- Mg₂PbSnSe₄ (P2/m, #10): LDA (remark: doubtful: it includes the strain energy of another functional's geometry) formation enthalpy -0.83 eV/atom
- In₄PAsSb₂ (Amm2, #38): PET-MAD-S 1.6 (machine-learned potential) lowest optical-branch frequency at the BZ center (negative for an imaginary mode) 36.56 cm-1
- TaNbMoP3 (R3): PET-OMAD-S (machine-learned potential) V/N 15.0 Å3/atom
- ZrCu₄ZnAl₂ (P4/mmm, #123): HSE06 calculated band gap E_g 0.00 eV
- SrScSb (P4/nmm, #129): vdW-DF-cx formation enthalpy -0.82 eV/atom
- Tl₂PdHgCl₆ (C2/m, #12), +1.5% shear strain between [001] and [010]: LDA calculated band gap E_g 1.30 eV
- Cd₂SiS₄ (I-42m, #121): r2SCAN+SOC V/N 24.8 Å3/atom
- CaLaPd₂Sb₂ (P-3m1, #164), on the lattice of BaLaPd2Sb2: PBEsol+U near-Fermi-level density of states (DOS, window half-width ≈ 0.2 eV) 0.296 states/eV per atom